First-principles data

| crystal | system | theory | total outer-water charge (IAO) [e] |
|---|---|---|---|
| [Ga(H3SiO4)(H2O)5]2+ (solvent: water) | octahedral, singlet, ligand bound by 1 O, protonated at O ×3; ligand, in any protonation state: silicate | ωB97M-V/SMD//B3LYP-D4 with 12 explicit outer waters | 0.82 |
| aqueous [Hf(C10H12N2O8)(H2O)2] | dodecahedral, singlet, ligand bound by 2 amine N and 4 carboxyl O; ligand, in any protonation state: ethylenediaminetetraacetate | ωB97M-V/SMD//B3LYP-D4 with 12 explicit outer waters | 0.06 |
| [Ru(C2H5O7P2)(OH)(H2O)3]⁻ dissolved in water | octahedral, doublet, ligand bound by 2 phosphoryl O, protonated at alcohol O and phosphoryl O; ligand, in any protonation state: 1-hydroxyethane-1,1-diphosphonate | ωB97M-V/SMD//B3LYP-D4 with 12 explicit outer waters | -0.14 |
| [Ni(C4H4O6)(H2O)5] species in an aqueous medium | octahedral, triplet, ligand bound by 1 carboxyl O, protonated at alcohol O ×2; ligand, in any protonation state: L-tartrate | ωB97M-V/SMD//B3LYP-D4 with 12 explicit outer waters | 0.17 |
| aqueous [Cd(C6H4O2)(H2O)3] | square pyramidal, singlet, ligand bound by 2 phenolic O; ligand, in any protonation state: catecholate | ωB97M-V/SMD//B3LYP-D4 with 12 explicit outer waters | -0.05 |
| [Cu(C2H3O2)2(H2O)3] species in an aqueous medium | square pyramidal, doublet, ligand bound by 2 carboxyl O; ligand, in any protonation state: acetate | ωB97M-V/SMD//B3LYP-D4 with 12 explicit outer waters | 0.01 |
| MoF5(OH)²⁻ (aq) | triplet state, octahedral geometry | ωB97M-V/SMD//B3LYP-D4 with 12 explicit outer waters | -0.41 |
| [Ta(H2PO4)2(OH)3(H2O)] species in an aqueous medium | octahedral, singlet, ligand bound by 2 phosphoryl O, protonated at phosphoryl O ×4; ligand, in any protonation state: phosphate | ωB97M-V/SMD//B3LYP-D4 with 12 explicit outer waters | 0.33 |
| [WO2(C6H4O2)(OH)(H2O)]⁻ dissolved in water | octahedral, singlet, ligand bound by 2 phenolic O; ligand, in any protonation state: catecholate | ωB97M-V/SMD//B3LYP-D4 with 12 explicit outer waters | -0.09 |
| [Ta(C3H6NO3)(OH)4] species in an aqueous medium | octahedral, singlet, ligand bound by 1 alcohol O and 1 carboxyl O, protonated at amine N; ligand, in any protonation state: L-serinate | ωB97M-V/SMD//B3LYP-D4 with 12 explicit outer waters | -0.01 |
| [RuF2(OH)2(H2O)2]⁻ dissolved in water | octahedrally coordinated, doublet spin state | ωB97M-V/SMD//B3LYP-D4 with 12 explicit outer waters | -0.27 |
| [WO2F(OH)(H2O)2] species in an aqueous medium | geometry: octahedral, multiplicity: 1 | ωB97M-V/SMD//B3LYP-D4 with 12 explicit outer waters | 0.12 |